Calculated properties

Within r2SCAN+rVV10, NH2 adsorbed on amorphous Si3N4 with 4.3 F and 4.3 NH per nm² (adsorbed as the whole molecule, 0.86 per square nanometre) (remark: one small patch, and a learned potential made the glass; the surface is metastable, as it has a lower form; a bond of the surface opens) is found to have an adsorbate charge state from Bader charge analysis (net charge, electron gain negative) of -0.78 e, an adsorbate-induced shift of the vacuum level of -0.27 eV and an absolute value of the Hirshfeld magnetic moment on the adsorbate of 0.00 μB.

CH2CH2OH on Cl-precovered Ru(0001) (5.9 Cl/nm²) (1.02 nm² surface supercell) was studied in rev-vdW-DF2, where its sum of net atomic Bader charges over the adsorbate equals -0.16 e, its adsorption-induced work function change equals -0.20 eV and its largest harmonic frequency of the adsorbed species equals 3123 1/cm.

Within rev-vdW-DF2, Ni(CH2CHCH2)Cp adsorbed on Al/Ni-terminated NiAl(110) precovered with 10.7 H per nm² (0.94 nm² surface supercell) is found to have a sum of net atomic Bader charges over the adsorbate of 0.04 e, an adsorption-induced work function change of -0.71 eV and a largest harmonic frequency of the adsorbed species of 3151 1/cm.

Within rev-vdW-DF2, Cu(C2H5) on θ-CuAl2(101), Al/Cu termination is found to have a sum of net atomic Bader charges over the adsorbate of -1.40 e, a work function change upon adsorption at one adsorbate per 1.41 nm² of -0.25 eV and a largest harmonic frequency of the adsorbed species of 2998 1/cm.

SiH3/Mo3Si(110) (Si termination, CH3 precoverage 7.4 nm⁻²) (1.35 nm² surface supercell) was studied in rev-vdW-DF2 (remark: the layer rearranges into a lower form than its reference), where its sum of net atomic Bader charges over the adsorbate equals -0.34 e, its adsorption-induced work function change equals -0.09 eV and its largest harmonic frequency of the adsorbed species equals 2182 1/cm.

MoCl5 adsorbate on a hydroxylated monoclinic HfO2(001) surface with a bridging OH coverage of 7.6 per nm² (adsorbed as the whole molecule, 0.95 per square nanometre) was studied in r2SCAN+rVV10 (remark: at best metastable, as a reacted form is lower in r2SCAN+rVV10), where its adsorbate charge state from Bader charge analysis (net charge, electron gain negative) equals -0.33 e, its adsorbate-induced shift of the vacuum level equals 0.91 eV and its absolute value of the Hirshfeld magnetic moment on the adsorbate equals 0.94 μB.

acetic acid adsorbed on AlN(0001), with three F for every four top Al atoms (adsorbed as the whole molecule, 1.00 per square nanometre) was studied in r2SCAN+rVV10 (remark: the slab has an unscreened polarization field; a bond of the surface opens), where its adsorbate charge state from Bader charge analysis (net charge, electron gain negative) equals -0.03 e and its adsorbate-induced shift of the vacuum level equals -0.29 eV.

Within rev-vdW-DF2, Rh(EtCp)(cod) adsorbed on Rh(111) precovered with 5.7 CO per nm² (1.57 nm² cell, cod: 1,5-cyclooctadiene) is found to have a sum of net atomic Bader charges over the adsorbate of 0.54 e, an adsorption-induced work function change of -2.01 eV and a largest harmonic frequency of the adsorbed species of 3132 1/cm.

Within rev-vdW-DF2, the CH2CHO/Pt(111) adsorption system is found to have a sum of net atomic Bader charges over the adsorbate of -0.02 e, a work function change upon adsorption at one adsorbate per 1.29 nm² of -0.79 eV and a largest harmonic frequency of the adsorbed species of 2920 1/cm.

MoCl5 adsorbed on a free monolayer of h-BN (coverage 0.74 per nm², intact) was studied in r2SCAN+rVV10, where its adsorbate charge state from Bader charge analysis (net charge, electron gain negative) equals -0.03 e, its adsorbate-induced shift of the vacuum level equals -0.32 eV and its absolute value of the Hirshfeld magnetic moment on the adsorbate equals 1.00 μB.

Within rev-vdW-DF2, IrCl(CO)3 adsorbed on Si-terminated IrSi(011) (b < a < c) precovered with 10.2 H nm⁻² (1.57 nm² surface supercell) (remark: the layer rearranges into a higher form than its reference, and a lower one may exist) is found to have a sum of net atomic Bader charges over the adsorbate of -1.08 e, an adsorption-induced work function change of 0.02 eV and a largest harmonic frequency of the adsorbed species of 2037 1/cm.

COOH adsorbed on Mo(321) precovered with 6.3 Br per nm² (1.11 nm² cell) was studied in rev-vdW-DF2, where its sum of net atomic Bader charges over the adsorbate equals -0.80 e, its adsorption-induced work function change equals 0.14 eV and its largest harmonic frequency of the adsorbed species equals 3362 1/cm.